Simulation summary

According to r²SCAN, La2O3 in No. 148 has a nearest neighbours (La–O) of 2.37 Å.